Relaxed structures from a DFT study of Mn on Al's site in GaAlSb2 (P-4m2)

They can include metastable forms and reference structures, such as a clean host or a free molecule. Learned potentials proposed many of the starting structures, and made any amorphous part.

A periodic cell (Al11Ga12MnSb24, charge -1, net moment 5 μB), relaxed in DD-RSH-CAM:
48
Lattice="-4.3383 -8.6766 -6.1288 4.3383 -8.6766 6.1288 -8.6766 4.3383 6.1288" pbc="T T T"
Al -6.521 -6.515 -3.103
Mn -2.163 -6.504 -3.056
Al -2.159 -10.848 -3.036
Sb -2.186 -13.027 -1.554
Sb -6.487 -4.359 -1.556
Sb -6.5 -8.663 -1.53
Sb -2.172 -8.739 -1.487
Sb -2.161 -4.271 -1.484
Ga -0.033 -13.034 -0.009
Ga -8.679 -8.666 -0.004
Ga -4.33 -8.707 0.022
Ga -0.015 -8.709 0.016
Ga -8.641 -4.33 -0.011
Ga -4.326 -4.305 0.012
Ga -0.011 -4.294 0.025
Sb -0.055 -15.193 1.488
Sb 0.011 -10.872 1.539
Sb -8.674 -6.502 1.534
Sb -4.339 -6.503 1.521
Sb 0.007 -6.504 1.508
Sb -8.609 -2.167 1.487
Sb -4.354 -10.868 1.558
Sb -4.317 -2.151 1.556
Sb 0.024 -2.135 1.551
Al -2.159 -6.496 3.043
Al -6.52 -10.854 3.088
Al -2.161 -10.855 3.065
Al 2.164 -10.843 3.089
Al -6.501 -6.506 3.068
Al -6.494 -2.157 3.054
Al -2.146 -2.154 3.076
Sb -6.51 -13.024 4.61
Sb -6.513 -8.673 4.6
Sb -2.155 -8.663 4.563
Sb 2.152 -8.665 4.569
Sb -6.518 -4.331 4.592
Sb -2.177 -4.337 4.588
Sb -6.522 0.003 4.601
Ga -4.311 -8.687 6.113
Ga -0.002 -8.677 6.126
Ga 4.305 -8.665 6.116
Ga -4.349 -4.343 6.13
Ga -0.008 -4.341 6.129
Sb -4.353 -6.517 7.657
Sb -0.035 -6.51 7.658
Sb -4.337 -2.166 7.655
Al -2.192 -6.505 9.201
Al -6.515 -2.167 9.179

A periodic cell (Al11Ga12MnSb24, charge +4), relaxed in DD-RSH-CAM with forces of up to 0.13 eV/Å left:
48
Lattice="-4.3383 -8.6766 -6.1288 4.3383 -8.6766 6.1288 -8.6766 4.3383 6.1288" pbc="T T T"
Al -2.174 -10.868 -3.056
Al -6.574 -6.496 -3.074
Mn -2.174 -6.482 -3.011
Sb -2.191 -8.689 -1.554
Sb -2.161 -4.302 -1.618
Sb -2.147 -13.032 -1.499
Sb -6.516 -8.664 -1.509
Sb -6.536 -4.345 -1.511
Ga -4.323 -4.343 -0.056
Ga -4.344 -8.659 -0.011
Ga -0.031 -8.676 -0.04
Ga -8.683 -8.642 0.013
Ga -8.695 -4.298 0.029
Sb -4.337 -10.836 1.524
Sb -0.017 -10.838 1.53
Sb -4.343 -6.484 1.548
Sb -0.003 -6.487 1.54
Sb -4.295 -2.196 1.516
Sb 0.016 -2.179 1.531
Sb -0.013 -15.187 1.645
Sb -8.677 -6.49 1.568
Sb -8.681 -2.161 1.636
Al -6.499 -10.875 3.042
Al -2.175 -10.879 3.044
Al -6.458 -2.157 3.036
Al -6.509 -6.498 3.073
Al -2.175 -6.522 3.052
Al -2.155 -2.134 3.054
Sb -6.505 -13.019 4.608
Sb -6.505 -8.679 4.608
Sb -2.174 -8.687 4.596
Sb 2.185 -8.664 4.617
Sb -6.512 -4.31 4.624
Sb -2.158 -4.309 4.604
Sb -6.477 -0.004 4.592
Ga -8.658 -12.988 6.141
Ga -8.65 -8.729 6.141
Ga -4.335 -8.734 6.121
Ga -0.006 -8.707 6.106
Ga -4.332 -4.35 6.105
Ga 0.007 -4.38 6.109
Ga -8.67 0.007 6.077
Sb -4.343 -6.516 7.636
Sb -0.047 -6.538 7.654
Sb -4.329 -2.15 7.672
Al -6.507 -6.454 9.139
Al -2.202 -6.508 9.178
Al -6.508 -2.189 9.174

A periodic cell (Al11Ga12MnSb24, charge +2, net moment 2 μB), relaxed in DD-RSH-CAM:
48
Lattice="-4.3383 -8.6766 -6.1288 4.3383 -8.6766 6.1288 -8.6766 4.3383 6.1288" pbc="T T T"
Al -6.52 -6.507 -3.065
Mn -2.158 -6.504 -3.02
Sb -2.182 -13.019 -1.536
Sb -2.156 -8.772 -1.486
Sb -6.504 -8.672 -1.539
Sb -6.507 -4.33 -1.536
Sb -2.191 -4.241 -1.463
Ga -4.347 -8.693 -0.002
Ga -8.689 -4.365 -0.019
Ga -4.368 -4.321 0.029
Sb -0.058 -15.162 1.483
Sb -4.351 -10.853 1.547
Sb -8.665 -6.52 1.523
Sb -4.321 -6.512 1.528
Sb 0.001 -6.513 1.526
Sb -8.619 -2.177 1.476
Sb 0.005 -10.855 1.572
Sb 0 -2.151 1.551
Sb -4.347 -2.147 1.561
Al -10.831 -6.536 3.037
Al -6.497 -6.513 3.044
Al -6.522 -10.846 3.061
Al -2.184 -10.836 3.067
Al -2.156 -6.5 3.056
Al -6.515 -2.172 3.089
Al -2.165 -2.17 3.067
Sb -6.512 -13.014 4.585
Sb -6.507 -8.671 4.588
Sb -2.167 -8.664 4.593
Sb 2.165 -8.648 4.612
Sb -6.504 -4.354 4.596
Sb -2.168 -4.332 4.591
Sb -6.515 0.01 4.599
Ga -4.344 -8.66 6.112
Ga -0.003 -8.678 6.13
Ga -8.68 -8.641 6.1
Ga -8.663 -4.366 6.134
Ga -4.328 -4.345 6.119
Ga -0.002 -4.338 6.126
Ga -8.668 0.004 6.134
Ga -4.335 -0.017 6.113
Ga -8.661 4.322 6.115
Sb -4.339 -6.505 7.664
Sb -0.017 -6.506 7.659
Sb -4.34 -2.173 7.655
Al -6.493 -6.478 9.193
Al -2.175 -6.51 9.19
Al -6.502 -2.166 9.171

A periodic cell (Al11Ga12MnSb24, charge -2, net moment 4 μB), relaxed in DD-RSH-CAM:
48
Lattice="-4.3383 -8.6766 -6.1288 4.3383 -8.6766 6.1288 -8.6766 4.3383 6.1288" pbc="T T T"
Al -6.538 -6.515 -3.1
Mn -2.191 -6.495 -3.05
Al -2.165 -10.857 -3.043
Sb -2.186 -13.028 -1.558
Sb -6.48 -4.357 -1.561
Sb -6.496 -8.661 -1.533
Sb -2.164 -8.739 -1.508
Sb -2.152 -4.259 -1.502
Ga -4.339 -13.018 0.009
Ga -0.02 -13.04 -0.006
Ga -8.668 -8.665 0.006
Ga -4.312 -8.705 0.028
Ga -0.007 -8.714 0.013
Ga -8.627 -4.325 0.001
Ga -4.309 -4.307 0.016
Ga 0 -4.296 0.023
Sb -0.077 -15.196 1.499
Sb -0.002 -10.875 1.543
Sb -8.683 -6.504 1.545
Sb -4.346 -6.502 1.534
Sb -0.003 -6.507 1.51
Sb -8.636 -2.167 1.516
Sb -4.356 -10.867 1.566
Sb -4.329 -2.15 1.56
Sb 0.009 -2.141 1.557
Al -2.159 -6.493 3.041
Al -6.522 -10.853 3.078
Al -2.16 -10.859 3.062
Al 2.16 -10.828 3.078
Al -6.504 -6.51 3.066
Al -6.499 -2.158 3.052
Al -2.154 -2.149 3.074
Sb -2.149 -8.666 4.549
Sb -6.501 -13.018 4.599
Sb -6.505 -8.678 4.59
Sb 2.156 -8.658 4.563
Sb -6.51 -4.333 4.582
Sb -2.171 -4.334 4.579
Sb -6.511 0.004 4.593
Ga -4.297 -8.695 6.121
Ga 0.004 -8.677 6.127
Ga 4.32 -8.667 6.119
Ga -4.34 -4.349 6.133
Sb -4.361 -6.516 7.665
Sb -0.05 -6.513 7.665
Sb -4.344 -2.171 7.657
Al -2.198 -6.502 9.2
Al -6.518 -2.164 9.17

A periodic cell (Al11Ga12MnSb24, charge -4, net moment 2 μB), relaxed in DD-RSH-CAM:
48
Lattice="-4.3383 -8.6766 -6.1288 4.3383 -8.6766 6.1288 -8.6766 4.3383 6.1288" pbc="T T T"
Al -6.544 -6.526 -3.098
Mn -2.197 -6.491 -3.102
Al -2.166 -10.829 -3.033
Sb -2.193 -13.009 -1.565
Sb -6.474 -4.376 -1.561
Sb -6.471 -8.66 -1.526
Sb -2.119 -8.698 -1.52
Sb -2.164 -4.29 -1.496
Ga -4.34 -13.031 0.037
Ga -0.017 -13.032 -0.009
Ga -8.648 -8.67 0.017
Ga -4.265 -8.714 0.029
Ga -8.614 -4.336 0.012
Ga -4.312 -4.294 0.046
Ga -0.007 -4.279 0.035
Sb -0.1 -15.195 1.472
Sb -0.022 -10.888 1.546
Sb -8.688 -6.508 1.544
Sb -4.346 -6.507 1.511
Sb -0.007 -6.494 1.497
Sb -8.622 -2.168 1.497
Sb -4.382 -10.878 1.569
Sb -4.336 -2.129 1.575
Sb 0.007 -2.118 1.562
Al -2.164 -6.484 3.036
Al 2.151 -6.49 3.043
Al -6.533 -10.853 3.097
Al -2.189 -10.882 3.07
Al 2.141 -10.863 3.078
Al -6.499 -6.51 3.059
Al -6.507 -2.146 3.063
Al -2.158 -2.141 3.084
Sb -2.144 -8.668 4.528
Sb 2.153 -8.669 4.532
Sb -6.494 -13.023 4.601
Sb -6.493 -8.67 4.592
Sb -6.498 -4.332 4.565
Sb -2.164 -4.33 4.578
Sb -6.507 0.011 4.606
Ga -4.278 -8.694 6.12
Ga 0.008 -8.684 6.125
Ga 4.313 -8.669 6.109
Ga -4.333 -4.348 6.146
Ga -8.649 -4.379 6.159
Sb -4.379 -6.524 7.659
Sb -0.069 -6.531 7.672
Sb -4.349 -2.171 7.664
Al -2.216 -6.502 9.203

A periodic cell (Al11Ga12MnSb24, charge -3, net moment 3 μB), relaxed in DD-RSH-CAM:
48
Lattice="-4.3383 -8.6766 -6.1288 4.3383 -8.6766 6.1288 -8.6766 4.3383 6.1288" pbc="T T T"
Al -6.531 -6.522 -3.105
Mn -2.192 -6.498 -3.074
Al -2.168 -10.824 -3.033
Sb -2.188 -13.017 -1.582
Sb -6.468 -4.364 -1.571
Sb -6.484 -8.664 -1.538
Sb -2.152 -8.713 -1.492
Sb -2.144 -4.289 -1.489
Ga -4.328 -13.026 0.02
Ga -0.027 -13.039 -0.011
Ga -8.655 -8.663 0.016
Ga -4.301 -8.705 0.04
Ga 0.005 -8.72 0.032
Ga -8.612 -4.326 0.004
Ga -4.301 -4.301 0.03
Ga 0.009 -4.285 0.039
Sb -0.081 -15.195 1.477
Sb -0.01 -10.889 1.543
Sb -8.689 -6.494 1.542
Sb -4.344 -6.499 1.521
Sb -0.01 -6.503 1.496
Sb -8.631 -2.17 1.498
Sb -4.379 -10.872 1.557
Sb -4.34 -2.141 1.563
Sb 0.014 -2.125 1.557
Al -2.16 -6.488 3.04
Al 2.148 -6.502 3.037
Al -6.532 -10.857 3.093
Al -2.179 -10.861 3.062
Al 2.147 -10.862 3.086
Al -6.503 -6.51 3.066
Al -6.509 -2.154 3.059
Al -2.156 -2.148 3.073
Sb -2.143 -8.661 4.542
Sb 2.156 -8.672 4.536
Sb -6.499 -13.026 4.608
Sb -6.501 -8.677 4.593
Sb -6.508 -4.334 4.579
Sb -2.162 -4.332 4.577
Sb -6.508 0.009 4.597
Ga -4.285 -8.695 6.126
Ga 0.016 -8.674 6.136
Ga 4.311 -8.666 6.115
Ga -4.331 -4.348 6.144
Sb -4.378 -6.524 7.659
Sb -0.062 -6.518 7.671
Sb -4.352 -2.167 7.659
Al -2.213 -6.504 9.202

A periodic cell (Al11Ga12MnSb24, charge +4, net moment 4 μB), relaxed in DD-RSH-CAM:
48
Lattice="-4.3383 -8.6766 -6.1288 4.3383 -8.6766 6.1288 -8.6766 4.3383 6.1288" pbc="T T T"
Al -6.52 -6.511 -3.071
Mn -2.151 -6.506 -3.025
Sb -2.177 -13.02 -1.52
Sb -2.167 -8.779 -1.464
Sb -6.506 -8.671 -1.522
Sb -6.5 -4.336 -1.529
Sb -2.189 -4.235 -1.456
Ga -4.359 -8.689 0.003
Ga -8.688 -4.365 -0.028
Ga -4.369 -4.323 0.022
Sb -0.054 -15.167 1.485
Sb -8.668 -6.515 1.535
Sb -4.326 -6.508 1.541
Sb 0.004 -6.51 1.533
Sb -8.608 -2.175 1.464
Sb -4.347 -10.857 1.554
Sb 0.01 -10.856 1.573
Sb -0.002 -2.151 1.558
Sb -4.343 -2.148 1.562
Al -10.84 -6.533 3.037
Al -6.507 -6.507 3.045
Al -6.527 -10.848 3.054
Al -2.184 -10.845 3.058
Al -2.163 -6.498 3.05
Al -6.522 -2.167 3.082
Al -2.173 -2.164 3.067
Sb -6.503 -13.017 4.588
Sb -6.503 -8.67 4.59
Sb -2.157 -8.667 4.592
Sb 2.176 -8.652 4.619
Sb -6.506 -4.345 4.61
Sb -2.166 -4.33 4.601
Sb -6.513 0.011 4.611
Ga -4.343 -8.66 6.094
Ga -0.003 -8.684 6.116
Ga -8.675 -8.647 6.093
Ga -8.673 -4.364 6.13
Ga -4.336 -4.341 6.112
Ga -0.008 -4.343 6.119
Ga -8.675 0.008 6.129
Ga -4.344 -0.006 6.112
Ga -8.655 4.318 6.106
Sb -4.33 -6.504 7.658
Sb -0.013 -6.513 7.66
Sb -4.338 -2.168 7.659
Al -6.489 -6.482 9.178
Al -2.177 -6.512 9.18
Al -6.505 -2.167 9.167

A periodic cell (Al11Ga12MnSb24, charge +2, net moment 4 μB), relaxed in DD-RSH-CAM:
48
Lattice="-4.3383 -8.6766 -6.1288 4.3383 -8.6766 6.1288 -8.6766 4.3383 6.1288" pbc="T T T"
Al -6.574 -6.506 -3.096
Sb -6.505 -8.679 -1.553
Sb -2.178 -13.028 -1.527
Sb -2.164 -8.786 -1.494
Sb -6.521 -4.335 -1.533
Sb -2.164 -4.244 -1.488
Ga -0.018 -13.016 -0.01
Ga -4.348 -8.693 -0.022
Ga -8.678 -4.335 0.009
Ga -4.351 -4.343 -0.019
Sb -4.356 -10.859 1.548
Sb -8.649 -6.525 1.532
Sb -4.334 -6.521 1.525
Sb -0.003 -6.515 1.519
Sb -8.578 -2.159 1.544
Sb -4.287 -2.162 1.533
Sb 0.028 -2.154 1.528
Sb -0.077 -15.17 1.557
Sb -0.015 -10.865 1.558
Al -10.823 -6.543 3.025
Al -2.165 -6.499 3.037
Al -6.441 -2.18 3.05
Al -2.128 -2.177 3.042
Al -6.515 -10.837 3.073
Al -2.191 -10.827 3.062
Al 2.153 -10.8 3.052
Al -6.493 -6.52 3.061
Mn -10.839 -2.178 3.069
Sb -6.515 -12.995 4.635
Sb -6.506 -8.682 4.629
Sb -2.175 -8.658 4.601
Sb 2.152 -8.646 4.615
Sb -6.496 -4.35 4.6
Sb -2.17 -4.34 4.588
Sb -6.494 -0.004 4.597
Ga -4.331 -8.663 6.138
Ga -0.016 -8.663 6.127
Ga 4.319 -8.654 6.126
Ga -8.673 -4.359 6.109
Ga -4.329 -4.337 6.116
Ga -0.012 -4.335 6.112
Ga -8.66 0.002 6.105
Ga -4.323 -0.014 6.107
Sb -4.352 -6.495 7.685
Sb -0.069 -6.495 7.68
Sb -4.333 -2.174 7.67
Al -2.208 -6.49 9.218
Al -6.513 -2.163 9.158
